Computed values

| compound | symmetry | case | method | remark | result | experiment |
|---|---|---|---|---|---|---|
| ZnAl2GeN4 | I-42m | temperature: 300 | hybrid DFT (HSE06) | - | lattice thermal conductivity (LTC) along the highest-LTC direction, HSE06-BTE, 300 K 82.42 W/m-K; average lattice thermal conductivity without isotope scattering at 300 K from the Boltzmann transport equation using HSE06 88.35 W/m-K; τ_4ph⁻¹/τ_tot⁻¹ for heat-carrying phonons at T = 300 K (HSE06, Boltzmann equation) 2.5 %; phonon mean free path at which the normalized cumulative κ_L reaches 0.5 (BTE with HSE06, T = 300 K) 326.6 nm; lattice contribution to the a-axis thermal conductivity at 300 K (HSE06 + BTE) 82.42 W/m-K; lattice contribution to the thermal conductivity along b at 300 K (Boltzmann transport, HSE06 hybrid functional) 82.42 W/m-K | - |
| Ba2FeWO6 | I4/mmm | temperature: 300 | hybrid DFT (HSE06) | without scattering by spins, k-mesh untested | lattice thermal conductivity (LTC) along the highest-LTC direction, HSE06-BTE, 300 K 4.82 W/m-K; average lattice thermal conductivity without isotope scattering at 300 K from the Boltzmann transport equation using HSE06 4.28 W/m-K; lattice contribution to the a-axis thermal conductivity at 300 K (HSE06 + BTE) 3.99 W/m-K; lattice contribution to the thermal conductivity along b at 300 K (Boltzmann transport, HSE06 hybrid functional) 3.99 W/m-K; BTE-predicted c-direction phonon thermal conductivity κ_ph at 300 K in HSE06 4.82 W/m-K | - |
| GaAlO3 | R3c | temperature: 300, grain: 20 | hybrid DFT (HSE06) | - | lattice thermal conductivity (LTC) along the highest-LTC direction, HSE06-BTE, 300 K 18.72 W/m-K; average lattice thermal conductivity without isotope scattering at 300 K from the Boltzmann transport equation using HSE06 16.87 W/m-K; τ_4ph⁻¹/τ_tot⁻¹ for heat-carrying phonons at T = 300 K (HSE06, Boltzmann equation) 3.6 %; phonon mean free path at which the normalized cumulative κ_L reaches 0.5 (BTE with HSE06, T = 300 K) 80.9 nm; lattice contribution to the a-axis thermal conductivity at 300 K (HSE06 + BTE) 15.76 W/m-K; lattice contribution to the thermal conductivity along b at 300 K (Boltzmann transport, HSE06 hybrid functional) 15.76 W/m-K | - |
| zircon (ZrSiO4) | - | temperature: 300 | hybrid DFT (HSE06) | - | lattice thermal conductivity (LTC) along the highest-LTC direction, HSE06-BTE, 300 K 23.73 W/m-K; average lattice thermal conductivity without isotope scattering at 300 K from the Boltzmann transport equation using HSE06 21.25 W/m-K; τ_4ph⁻¹/τ_tot⁻¹ for heat-carrying phonons at T = 300 K (HSE06, Boltzmann equation) 3.7 %; phonon mean free path at which the normalized cumulative κ_L reaches 0.5 (BTE with HSE06, T = 300 K) 50.5 nm; lattice contribution to the a-axis thermal conductivity at 300 K (HSE06 + BTE) 19.41 W/m-K; lattice contribution to the thermal conductivity along b at 300 K (Boltzmann transport, HSE06 hybrid functional) 19.41 W/m-K | thermal conductivity 0.0401 W/(cm K), or 4.01 W/(m K) (zircon, single crystal, in the basal plane, 318.7 K, natural crystal with some impurity) |
| Ag3TaTe4 | P-43m | temperature: 300 | hybrid DFT (HSE06) | - | lattice thermal conductivity (LTC) along the highest-LTC direction, HSE06-BTE, 300 K 2.12 W/m-K; average lattice thermal conductivity without isotope scattering at 300 K from the Boltzmann transport equation using HSE06 2.13 W/m-K; τ_4ph⁻¹/τ_tot⁻¹ for heat-carrying phonons at T = 300 K (HSE06, Boltzmann equation) 30.6 %; phonon mean free path at which the normalized cumulative κ_L reaches 0.5 (BTE with HSE06, T = 300 K) 90.8 nm; lattice contribution to the a-axis thermal conductivity at 300 K (HSE06 + BTE) 2.12 W/m-K; lattice contribution to the thermal conductivity along b at 300 K (Boltzmann transport, HSE06 hybrid functional) 2.12 W/m-K | - |
| ZnAlON | R3m | temperature: 300, grain: 20 | hybrid DFT (HSE06) | - | lattice thermal conductivity (LTC) along the highest-LTC direction, HSE06-BTE, 300 K 55.07 W/m-K; average lattice thermal conductivity without isotope scattering at 300 K from the Boltzmann transport equation using HSE06 56.51 W/m-K; τ_4ph⁻¹/τ_tot⁻¹ for heat-carrying phonons at T = 300 K (HSE06, Boltzmann equation) 4.7 %; phonon mean free path at which the normalized cumulative κ_L reaches 0.5 (BTE with HSE06, T = 300 K) 95.1 nm; lattice contribution to the a-axis thermal conductivity at 300 K (HSE06 + BTE) 55.07 W/m-K; lattice contribution to the thermal conductivity along b at 300 K (Boltzmann transport, HSE06 hybrid functional) 55.07 W/m-K | - |
| ScAlF6 | P312 | temperature: 300 | hybrid DFT (HSE06) | - | lattice thermal conductivity (LTC) along the highest-LTC direction, HSE06-BTE, 300 K 15.67 W/m-K; average lattice thermal conductivity without isotope scattering at 300 K from the Boltzmann transport equation using HSE06 10.90 W/m-K; τ_4ph⁻¹/τ_tot⁻¹ for heat-carrying phonons at T = 300 K (HSE06, Boltzmann equation) 8.4 %; phonon mean free path at which the normalized cumulative κ_L reaches 0.5 (BTE with HSE06, T = 300 K) 34.8 nm; lattice contribution to the a-axis thermal conductivity at 300 K (HSE06 + BTE) 8.52 W/m-K; lattice contribution to the thermal conductivity along b at 300 K (Boltzmann transport, HSE06 hybrid functional) 8.52 W/m-K | - |
| W2Si3As3SeS3 | P-6 | temperature: 300 | HSE06+D3 | - | lattice thermal conductivity (LTC) along the highest-LTC direction, HSE06-BTE, 300 K 62.04 W/m-K; average lattice thermal conductivity without isotope scattering at 300 K from the Boltzmann transport equation using HSE06 43.51 W/m-K; τ_4ph⁻¹/τ_tot⁻¹ for heat-carrying phonons at T = 300 K (HSE06, Boltzmann equation) 6.6 %; phonon mean free path at which the normalized cumulative κ_L reaches 0.5 (BTE with HSE06, T = 300 K) 186.3 nm; lattice contribution to the a-axis thermal conductivity at 300 K (HSE06 + BTE) 62.04 W/m-K; lattice contribution to the thermal conductivity along b at 300 K (Boltzmann transport, HSE06 hybrid functional) 62.04 W/m-K | - |